Simulation summary

compound, system, functional, remark, "energy change from the stoichiometric interface (relative to O2 and H2 at 0 K, uncorrected) [eV per OH added]"
polar Pca2_1 Hf0.5Zr0.5O2(001) slab between two RuAl(110) electrodes held at the same potential, "8 cation planes thick, ordered alloy, CsCl-type RuAl strained to fit the film, abrupt single-domain model, polarization counted from cubic fluorite, with 1/2 O added and 1/2 H added for each outermost cation at its top interface, polarized away from the top interface", PBEsol with a finer k-mesh on r2SCAN+rVV10 geometries, not checked against measurements; includes any change in the interface's reconstruction, -3.95
polar Pca2_1 HfO2(001) slab between the (110) faces of two tungsten electrodes shorted together, "8 cation planes thick, bcc W strained to fit the film, abrupt single-domain model, polarization counted from cubic fluorite, with 1/2 O added and 1/2 H added for each outermost cation at its top interface, polarized away from the top interface", PBEsol with a finer k-mesh on r2SCAN+rVV10 geometries, not checked against measurements; includes any change in the interface's reconstruction, -4.41